GeSi3O8 [P321, no. 150] was studied in DFT-PBEsol, where its average volume per atom equals 16 Å³ per atom.
Ta2FeB2 [P4/mbm, no. 127] was studied in DFT-PBE, where its magnetic moment equals 0.3 Bohr magnetons per atom.
Co4HfNbSi4 [Cmmm, no. 65] (+2.4% (010) biaxial strain) was studied in PBE+SOC, where its D(E) averaged from about 0.2 eV below to about 0.2 eV above E_F equals 0.637 states/eV per atom.
TiSSe [C2/m] was studied in optB86b-vdW, where its calculated band gap equals 0.0 eV.
ScGaTa2O8 [Imm2] (at 2.5 GPa) was studied in DFT-PBE, where its unit cell dimension a equals 6.655 Å, its length of lattice vector b equals 6.720 Å, its c-axis lattice parameter equals 6.210 Å, its mass density equals 7.229 g/cc, its nearest-neighbor distance averaged over all atoms equals 1.981 Å and its minimum distance from Ta to its nearest neighbors equals 1.933 Å.
PtP2SnSe6 [C2, no. 5] (uniaxial strain ε = +0.5% along [001]) was studied in DFT-PBE, where its conduction-band effective mass equals 0.54 m0.
NiCoZnSi [F-43m, no. 216] (6 GPa) was studied in DFT-PBE, where its softest optical mode frequency at q = 0 (negative if unstable) equals 186.1 1/cm.
Lu4Mn13C4 [Cmmm, no. 65] was studied in DFT-PBE, where its maximum local spin moment equals 2.520 Bohr magnetons.